First-principles data

formula, space group, case, theory, remark, result
GeBiSbSe4, R3m, -, rev-vdW-DF2, -, mean atomic volume 26.6 A^3/atom
SrPb2F6, P-3m1, -, SevenNet-0 (machine-learned potential), -, Voigt–Reuss–Hill shear modulus 26.18 GPa; Hill-averaged Young's modulus 68.68 GPa; elastic constant C11 95.56 GPa; elastic constant C12 43.36 GPa; elastic constant C13 44.81 GPa; elastic constant C33 90.42 GPa
(100)-oriented LiSbTe₂ surface, P4̄2₁m, 11.0 Å thick layer, HSE06 hybrid DFT, -, ionization energy 5.10 eV
(111)-oriented L12 PdFe₃ surface, -, 6.5 Å thick layer, MEAM (force field), -, γ_surf 1.98 J/m2
NbP (niobium phosphide), P6̄m2, "(112̄0) slab, 8.3 Å thick layer", GGA-PBE, -, D(E) averaged from about 0.2 eV below to about 0.2 eV above E_F 0.548 states/eV per atom
ordered In₀.₂Ga₀.₈N, I4̄, "v_N⁰ defect (next to 3 Ga and 1 In), periodic cell with 30 atoms", r2SCAN meta-GGA, -, average outward relaxation of the first-neighbor shell around the defect -0.039 angstrom; largest displacement of a host atom 0.311 angstrom
(110)-oriented Al₂CuCo surface, P4/mmm, 12.2 Å thick layer, GGA-PBE, -, work function φ 4.70 eV
LuOs2Si2, I4/mmm, "(100) surface, 6.2 Å film", GGA-PBE, doubtful: it includes the strain energy of another functional's geometry, γ_surf 2.43 J/m2
Pt₂NaSe₃, P6₃mc, "Sb_Se defect (site 2 of 2), 1 in every 12 substituted", vdW-DF, -, computed max. energy gap near E_F 0.376 eV; computed E_LUMO − E_HOMO 0.000 eV
Bi₃SbTe₆, Cm, "nanosheet, number of layers: 1", PBEsol+D3, -, ionization energy 5.24 eV
WSeS, C2/m, "sheet, 3 layers", GGA-PBE, -, ionization energy 4.98 eV
ZnNi, -, "(110) slab, thickness ≈ 8 Å, Mn substituted for the outermost Zn", GGA-PBE, -, magnetic moment per atom 1.15 μB per atom
ordered In₀.₅Ga₀.₅S₀.₅Se₀.₅, P6̄m2, -, HSE06 hybrid DFT, -, computed max. energy gap near E_F 1.325 eV; computed E_LUMO − E_HOMO 1.325 eV
(0001)-oriented Co₃Si surface, P6₃/mmc, 7.9 Å thick layer, DFT-LDA, -, work function φ 5.24 eV
(111)-oriented L12 NiAu₃ surface, -, 9.2 Å thick layer, GGA-PBEsol, -, work function φ 5.35 eV
Sn2SiGeO8, Pm, -, GGA-PBE, -, harmonic average of the effective mass of holes over crystal directions 1.611 m_0; Voigt–Reuss–Hill shear modulus 105.3 GPa; Hill-averaged Young's modulus 268.5 GPa; highest Γ-point phonon frequency of the simulation cell 805.6 cm-1; excess enthalpy over a mechanical mixture of Pmn21 SnSiO₄ and Pmn21 SnGeO₄ 3.202 meV per atom